LAK gives CaLuS₂ (P4/mmm) a density of states within about 0.2 eV of the Fermi energy of 0.259 states/eV per atom and a mean Fermi speed of 8.567 10⁵ m/s.
WC predicts that TaTiC₂ (P4/mmm) has a V/N of 11 Å³/atom.
r2SCAN gives NaMg₂InSe₂S₂ (Fmm2) a frequency of the highest optical mode at Γ in the computed cell of 326.4 cm-1 and an E_mix (ref. NaMg₂InSe₄ and NaMg₂InS₄, both I-42m) of 3.890 meV atom⁻¹.
AM05 predicts that BaCaW₂O₈ (I-4) (remark: doubtful) has a hole effective mass (harmonic mean over directions) of 2.463 m_e.
r2SCAN+D3(BJ) predicts that Ag2BrI3 (Pm) has a theoretical band gap Eg of 0.0 eV.
DSH predicts that Na₂SrGeI₆ (R3) (keeping the Na₂SrSnI₆ lattice) has a theoretical Eg (direct) of 4.682 eV.
r2SCAN gives GdOH (P4/nmm) a net magnetic moment μ of 2.3 μ_B/atom.
r2SCAN gives MgAgZn (I4mm) (on the lattice of MgRhZn) a mean NN distance of 2.657 Å and an average of the 14 shortest interatomic distances from the Ag site of 2.861 Å.
r2SCAN predicts that Zn₂SnGeAs₄ (I-4) has a softest optical mode frequency at q = 0 (negative if unstable) of 69.81 cm-1, an average κL at 300 K of 15.71 W/m-K, a phonon thermal conductivity κph in the plane normal to c at 300 K of 15.44 W/m-K, a c-axis lattice thermal conductivity at 300 K of 16.24 W/m-K and a lattice thermal conductivity (κxx + κyy + κzz)/3 at 300 K with one isotope per element of 16.12 W/m-K.
PBEsol predicts that ScGa₄N₅ (I-4m2) has a V/N of 12 Å³/atom.
r2SCAN+D3(BJ)-ATM gives BeZn2STe2 (P63mc) a V/N of 23 Å³/atom.
PBEsol gives Cs2RbIrH6 (Fm-3m) a heat of formation of -0.4 eV atom⁻¹.
PBEsol predicts that HfZrO₄ (Cmmm) has a theoretical Eg (direct) of 3.614 eV.
MACE-MPA-0 (machine-learned potential) predicts that ScNbO₄ (C2/m) (+1.6% isotropic strain within the (001) plane) (remark: without LO-TO splitting) has a highest Γ-point phonon frequency of 836 cm-1.
PBEsol gives K₅AuO₂S (P4/mmm) a V/N of 27 Å³/atom.
MACE-MPA-0 (machine-learned potential) predicts that Sr₂CN₂O (R-3m) has a V/N of 17 Å³/atom.